Computed values

| Formula | Symmetry | Functional | γ_surf [J/m^2] |
|---|---|---|---|
| Sr3Al2O6(101) surface | P1, triclinic | DFT (r2SCAN) | 1.03 |